First-principles data

| Crystal | Symmetry | Case | Theory | ⁶⁹Ga quadrupole coupling constant [MHz] | ∫(ρ↑ − ρ↓) dV over the atom's Voronoi cell [electrons] |
|---|---|---|---|---|---|
| wurtzite GaN | P6_3mc, No. 186 | (Cd_Ga + In_Ga) complex, charge +1, spin 1, about C1 symmetry, nucleus: Ga with 4 N at 1.93 to 1.95 Å, 5.19 Å from the atom with the most spin | r2SCAN on HSE06 geometries | 9.50 | -0.002 |